First-principles data

Crystal  Theory  Result
I-42d AgAlTe2(101) on R-3m Bi2GeTe4(0001)  r²SCAN+rVV10  W_sep 0.22 J/m2; shortest film–substrate distance 2.94 Å; interface dipole barrier 0.23 eV
film of ZrH2 (101) on CoSi (110)  r²SCAN+rVV10  W_sep 2.18 J/m2; shortest film–substrate distance 1.72 Å; work function of ZrH2 minus that of CoSi -1.31 eV